Calculated properties

## Ba$_{5}$Cr$_{2}$O$_{7}$ in Immm, #71
DFT (r2SCAN) results
energy of formation: -2.59 eV per atom

## ordered Mg$_{0.75}$Zn$_{0.25}$Te in P-43m, #215
DFT (r2SCAN) results
electronic permittivity by r2SCAN: 5.57

## Ti$_{2}$FeCo$_{3}$Ge$_{2}$ in Pn-3m, #224
DFT (r2SCAN) results
remark: the magnetic order is undecided
net moment: 0.38 μB per atom

## RbMgAs in P4/nmm, #129
DFT (r2SCAN) results
calculated least direct gap: 1.69 eV

## Ni$_{6}$IrZn$_{3}$Ga$_{2}$(311) surface in Pmmm, #47
DFT (r2SCAN) results
remark: on (311), C next to Ir, H to Ir and Ni
energy of CH4's fragments side by side in r2SCAN: -0.21 eV

## BaAu$_{5}$ in P6/mmm, #191
r2SCAN with the RPA's correction results
mean energy of a set of vacancies with the RPA's correction: 0.78 eV

## ThPd$_{3}$ in Pm-3m, #221
DFT (r2SCAN) results
density: 12.38 g/cm³
cohesive energy: 5.47 eV/atom
states at Fermi level: 0.384 per eV per atom

## Hf2PdPtAlSb in R3m
hybrid DFT (HSE06) results
calculated band gap: 1.18 eV

## SbTe$_{2}$ in P-3m1, #164
r2SCAN+rVV10 results
energy of formation: -0.04 eV per atom

## Sc2Mo3O12 in Pbcn
an optimally tuned hybrid (PBE-based, with a spin-orbit correction) results
calculated excess of the least direct gap over the band gap, by the optimally tuned hybrid: 0.10 eV

## Ba3PbSn4O12 in R3m
DFT (r2SCAN) results
electronic permittivity by r2SCAN: 4.56

## HfTa$_{5}$O$_{8}$(PO$_{4}$)$_{2}$(P$_{2}$O$_{7}$)F$_{3}$ in P-1, #2
hybrid DFT (HSE06) results
calculated least direct gap: 4.40 eV
calculated band gap with spin-orbit coupling: 4.29 eV

## FeB-type lanthanum monosilicide(101) surface
r2SCAN+rVV10 results
work function: 2.63 eV

## ordered Hg$_{0.25}$Zn$_{3.75}$Ga$_{0.5}$Al$_{0.5}$S$_{4}$Cl$_{3}$ in P2, #3
hybrid DFT (HSE06) results
calculated band gap with spin-orbit coupling: 2.55 eV

## NiVTcO$_{7}$ in P-3, #147
r2SCAN+U+rVV10 results
volume: 12.1 Å³ per atom

## Sc2AlSiSe4 in P-3m1
hybrid DFT (HSE06) results
energy of formation: -1.39 eV per atom

## Mg$_{3}$V$_{7}$C$_{8}$ in I4/m, #87
DFT (r2SCAN) results
energy of formation: -0.35 eV per atom

## Zr$_{5}$In$_{4}$ in I4/mmm, #139
DFT (r2SCAN) results
mean surface energy of the equilibrium shape: 1.41 J/m²
flatness of the equilibrium shape: 1
elongation of the equilibrium shape: 1.17
sphericity of the equilibrium shape: 0.93
formation energy of a 5 nm particle: -0.130 eV per atom

## NbCu$_{3}$Pb$_{10}$ in I4/m, #87
DFT (r2SCAN) results
density: 11.10 g/cm³
energy above competing phases: 155 meV/atom
cohesive energy: 3.16 eV/atom
states at Fermi level: 0.50 per eV per atom

## Ca$_{2}$As$_{7}$I in P2$_{1}$3, #198
DFT (r2SCAN) results
energy of formation: -0.64 eV per atom

## TlAl$_{3}$N$_{4}$ in Pmn2$_{1}$, #31
DFT (r2SCAN) results
volume: 11.8 Å³ per atom

## LiPrCo26Ni14Al4B12 in R3m
DFT (r2SCAN) results
bulk modulus: 215 GPa

## rock-salt yttrium(III) phosphide(100) surface
the study of adsorption in HSE06+D4 (starting from r2SCAN's structures) results
adsorption energy of H by HSE06+D4: 0.62 eV
adsorption energy of CO by HSE06+D4: -0.55 eV
adsorption energy of H less that of CO by HSE06+D4: 1.18 eV

## Ta3Ga2B4 in Immm
DFT (r2SCAN) results
shear modulus: 151 GPa
Young's modulus: 370 GPa

## Ba$_{5}$(BO$_{3}$)$_{3}$Br in C222$_{1}$, #20
r2SCAN+rVV10 results
shear modulus: 22 GPa
Young's modulus: 60 GPa

## orthorhombic beta-lithium aluminium oxide
DFT (r2SCAN) results
density: 2.72 g/cm³
energy above competing phases: 6 meV/atom
cohesive energy: 5.67 eV/atom
experiment: density 2.685 g/cm³ (β, orthorhombic)

## Mg$_{2}$Fe$_{3}$Ni$_{9}$P$_{7}$(12-31) surface in P-6, #174
RPBE results
remark: on the P side of (12−31), C next to Fe and Ni, O to Mg and P
barrier to splitting gaseous CO in RPBE: 0.84 eV
barrier to splitting adsorbed CO in RPBE: 2.66 eV
transition-state energy for splitting CO in RPBE: 0.84 eV
energy of CO's fragments side by side in RPBE: -0.70 eV

## Li4O(OH)2 in I4/mmm
optB86b-vdW results
energy of formation: -1.72 eV per atom

## Mg4N2Se in Fd-3m
r2SCAN+rVV10 results
volume: 15.4 Å³ per atom

## CaY$_{2}$O$_{4}$ in Fd-3m, #227
r2SCAN+U, scaled to measurement results
energy of Mn²⁺'s emission from r2SCAN+U: 2.72 eV

## Ca$_{3}$Al$_{2}$O$_{6}$ (C3A) in I4/mmm, #139
DFT (r2SCAN) results
shear modulus: 79 GPa
Young's modulus: 202 GPa
experiment: Ca3Al2O6 (Pa-3): Young's modulus 145 GPa

## Ni9Ir2Zn in P-3m1
DFT (r2SCAN) results
density: 11.81 g/cm³
energy above competing phases: 15 meV/atom
cohesive energy: 4.83 eV/atom
states at Fermi level: 1.06 per eV per atom